We ran r²SCAN with a full core hole on an O atom (of a hydroxyl; neighbours Ga at 1.81 Å (which has 4 O), Zn at 1.96 Å (4 O); H at 1.034 Å; 1.03 Å from the defect) at interstitial H (charge +1; as a hydroxyl; nearest metals Ga at 2.2 Å, Zn at 2.3 Å, Zn at 2.4 Å, In at 3.1 Å and Ga at 3.1 Å) in amorphous InGaZnO₄ with a low mass density of 4.75 g cm⁻³ (broadened by 1 eV, energy scale aligned to the experimental peak of ZnO) (remark: such values missed their lab check; a learned potential made the glass; includes a lasting rearrangement of the glass) and found that its O K-edge absorption onset at a cross section of 0.25 Mb is 533.09 eV, its O K-edge XAS centroid (528–548 eV) is 539.59 eV, its 1st peak energy in O K-XANES (of 3 peaks) is 536.3 eV, its photon energy of O K-edge absorption peak 2 of 3 is 537.6 eV and its photon energy at the 3rd of 3 O K-edge absorption maxima is 540.3 eV.